Computed values

According to DFT-HSE06, the Ga-Mn pair (Ga_{Si}–Mn_{i}) in diamond cubic silicon (charge 0, spin 2, about Cs symmetry, nucleus: Si with 4 Si at 2.36 to 2.42 Å and 1 Mn at 2.74 Å, 2.74 Å from the atom with the most spin) has a net spin on the atom (in its Voronoi cell) of 0.011 electrons, a net s spin on the atom (in its PAW sphere) of 0.002 electrons and a net p spin on the atom (in its PAW sphere) of 0.007 electrons.
According to DD-PBE0 on HSE06 geometries, a Ni-for-La substitution in A-type lanthanum oxide (charge 0, spin 3/2, about C3v symmetry, nucleus: La with 7 O at 2.34 to 2.74 Å, 3.34 Å from the atom with the most spin, mean of 3 alike) has a net spin on the atom (in its Voronoi cell) of -0.002 electrons.
At the DD-PBE0 on HSE06 geometries level, Rh on Sn's site in rutile SnO2 (P42/mnm) (charge 0, spin 1/2, about D2h symmetry, nucleus: Sn with 6 O at 2.06 to 2.07 Å, 3.18 Å from the atom with the most spin, mean of 2 alike) shows a net spin on the atom (in its Voronoi cell) of -0.001 electrons.
According to DD-PBE0 on HSE06 geometries, Fe on Hf's site in HfSiO4 (I41/amd) (charge -1, spin 5/2, about D2d symmetry, nucleus: Si with 4 O at 1.62 to 1.63 Å, 3.56 Å from the atom with the most spin, mean of 4 alike) has a net spin on the atom (in its Voronoi cell) of 0.005 electrons.
At the r2SCAN on HSE06 geometries level, a Zr-for-Al substitution in 2H-aluminum nitride (charge 0, spin 1/2, about Cs symmetry, nucleus: Zr with 5 N at 2.06 to 2.74 Å, part of the defect and with the most spin) shows a net spin on the atom (in its Voronoi cell) of 0.597 electrons.
According to PBEsol on HSE06 geometries, the Sn-vacancy pair (Sn_{Ga}–V_{Ga}) in zincblende gallium arsenide (charge -1, spin 1/2, about C1 symmetry, nucleus: Ga with 4 As at 2.45 to 2.48 Å, 2.45 Å from the atom with the most spin) (remark: probably depends on the cell's size; sensitive to the k-mesh) has a net spin on the atom (in its Voronoi cell) of 0.011 electrons.
According to PBEsol on HSE06 geometries, Sc on Si's site next to interstitial O in 4H-SiC (P63mc) (4H polytype, charge +1, spin 1, on the quasi-cubic site of Si, about C1 symmetry, nucleus: Si with 4 C at 1.83 to 1.88 Å, 1.83 Å from the atom with the most spin, mean of 2 alike) (remark: the ground state is unsure) has a net spin on the atom (in its Voronoi cell) of 0.012 electrons.
According to r2SCAN on HSE06 geometries, Zn on Y's site in cubic Y2O3 (Ia-3) (charge +2, spin 3/2, on the Y site with 6 O at a mean 2.28 Å, about C3 symmetry, nucleus: Y with 6 O at 2.22 to 2.33 Å, 2.3 Å from the atom with the most spin, mean of 3 alike) (remark: a lower, rearranged state exists; the ground state is unsure) has a net spin on the atom (in its Voronoi cell) of -0.009 electrons.
According to PBEsol on HSE06 geometries, Bi on Ge's site next to P on Ge's site in diamond-cubic Ge (Fd-3m) (at the measured lattice, charge +1, spin 1/2, about Cs symmetry, nucleus: Ge with 3 Ge at 2.43 Å and 1 Bi at 2.70 Å, 4.48 Å from the atom with the most spin) (remark: this charge is never the stable one) has a net spin on the atom (in its Voronoi cell) of 0.045 electrons.
According to PBEsol on HSE06 geometries, the C-Si pair (C_{N}–Si_{N}) in β-silicon nitride (charge +1, spin 1/2, on the N site with 3 Si at a mean 1.73 Å and the N site with 3 Si at a mean 1.73 Å, about C1 symmetry, nucleus: Si with 3 N at 1.73 to 1.76 Å and 1 C at 1.86 Å, 2.88 Å from the atom with the most spin) (remark: this charge is never the stable one) has a net spin on the atom (in its Voronoi cell) of 0.010 electrons.
According to DD-PBE0 on HSE06 geometries, the C-C pair (C_{O}–C_{O}) in polar orthorhombic hafnium oxide (Pca2_1) (charge +1, spin 1/2, on the O site with 4 Hf at a mean 2.18 Å and the O site with 4 Hf at a mean 2.18 Å, about C1 symmetry, nucleus: Hf with 6 O at 1.97 to 2.48 Å and 2 C at 2.27 to 2.29 Å, 2.27 Å from the atom with the most spin) (remark: the electron may be partly the host's own) has a net spin on the atom (in its Voronoi cell) of 0.100 electrons.
At the DD-PBE0 on HSE06 geometries level, the B-Na pair (B_{Si}–Na_{i}) in alpha-quartz silica (charge +1, spin 1/2, about C1 symmetry, nucleus: Si with 4 O at 1.59 to 1.67 Å, 1.67 Å from the atom with the most spin) (remark: not fully relaxed) shows a net spin on the atom (in its Voronoi cell) of -0.005 electrons.
According to DFT-HSE06, the Fe-N pair (Fe_{Ga}–N_{i}) in alpha-gallium nitride (charge -1, spin 3/2, about Cs symmetry, nucleus: Fe with 5 N at 1.91 to 2.10 Å, part of the defect and with the most spin) has a net spin on the atom (in its Voronoi cell) of 3.069 electrons, a net s spin on the atom (in its PAW sphere) of 0.020 electrons, a net p spin on the atom (in its PAW sphere) of 0.057 electrons and a net d spin on the atom (in its PAW sphere) of 2.922 electrons.
According to r2SCAN on HSE06 geometries, the Te-vacancy pair (Te_{P}–V_{Ga}) in zincblende gallium phosphide (F-43m) (charge +1, spin 3/2, about C3v symmetry, nucleus: Ga with 4 P at 2.35 to 2.37 Å, 2.36 Å from the atom with the most spin, mean of 3 alike) (remark: the ground state is unsure) has a net spin on the atom (in its Voronoi cell) of 0.012 electrons.
At the PBEsol on HSE06 geometries level, the Fe-Mg pair (Fe_{Ga}–Mg_{Ga}) in beta-gallium oxide (C2/m) (charge -1, spin 5/2, on the Ga site with 6 O at a mean 2.00 Å and the Ga site with 6 O at a mean 2.00 Å, about C1 symmetry, nucleus: Fe with 6 O at 1.89 to 2.17 Å, part of the defect and with the most spin) shows a net spin on the atom (in its Voronoi cell) of 4.040 electrons.
At the DFT-HSE06 level, the La-Ta pair (La_{Hf}–Ta_{Hf}) in HZO (Pc) (polar orthorhombic phase, Hf and Zr in alternate (001) planes, charge -1, spin 1/2, about C1 symmetry, nucleus: Ta with 7 O at 1.97 to 2.32 Å, part of the defect and with the most spin) shows a net spin on the atom (in its Voronoi cell) of 0.676 electrons, a net s spin on the atom (in its PAW sphere) of 0.084 electrons, a net p spin on the atom (in its PAW sphere) of 0.001 electrons, a net d spin on the atom (in its PAW sphere) of 0.669 electrons and a net f spin on the atom (in its PAW sphere) of 0.001 electrons.
According to r2SCAN on HSE06 geometries, substitutional Pt in diamond (carbon) (charge -1, spin 3/2, about Td symmetry, nucleus: Pt with 4 C at 1.88 Å, part of the defect and with the most spin) has a net spin on the atom (in its Voronoi cell) of 0.852 electrons.
According to PBEsol on HSE06 geometries, Si on Zr's site next to a vacancy of O in monoclinic ZrO2 (P21/c) (charge +1, spin 1/2, on the O site with 3 Zr at a mean 2.09 Å, about C1 symmetry, nucleus: Zr with 6 O at 2.04 to 2.35 Å, 3.82 Å from the atom with the most spin) (remark: this charge is never the stable one) has a net spin on the atom (in its Voronoi cell) of 0.307 electrons.
At the r2SCAN on HSE06 geometries level, a Pt-for-Ti substitution in rutile titanium dioxide (charge -1, spin 1/2, about D2h symmetry, nucleus: Ti with 6 O at 1.91 to 2.01 Å, 2.95 Å from the atom with the most spin, mean of 2 alike) shows a net spin on the atom (in its Voronoi cell) of 0.027 electrons.
At the DD-PBE0 on HSE06 geometries level, the Si-vacancy pair (Si_{B}–V_{N}) in cubic boron nitride (charge 0, spin 1, about C3v symmetry, nucleus: Si with 3 N at 1.85 Å and 3 B at 2.18 Å, part of the defect and with the most spin) shows a net spin on the atom (in its Voronoi cell) of 0.361 electrons.
At the r2SCAN on HSE06 geometries level, a Cr-for-Al substitution in sapphire (alumina) (charge +1, spin 1, about C1 symmetry, nucleus: Al with 6 O at 1.83 to 2.01 Å, 2.83 Å from the atom with the most spin, mean of 2 alike) shows a net spin on the atom (in its Voronoi cell) of 0.002 electrons.
At the DFT-HSE06 level, a Re-for-Si substitution in zincblende SiGe (F-43m) (an ordered alloy, charge +1, spin 1, about Td symmetry, nucleus: Si with 4 Ge at 2.40 Å, 7.85 Å from the atom with the most spin, mean of 12 alike) (remark: a mean over unlike nuclei or directions) shows a net spin on the atom (in its Voronoi cell) of 0.000 electrons.
At the DFT-HSE06 level, In on the P site in zincblende indium phosphide (F-43m) (charge +2, spin 1, about C3v symmetry, nucleus: In with 3 P at 2.52 to 2.55 Å and 1 In at 2.85 Å, 2.85 Å from the atom with the most spin, mean of 3 alike) (remark: the ground state is unsure) shows a net spin on the atom (in its Voronoi cell) of 0.183 electrons, a net s spin on the atom (in its PAW sphere) of 0.011 electrons, a net p spin on the atom (in its PAW sphere) of 0.150 electrons and a net d spin on the atom (in its PAW sphere) of 0.024 electrons.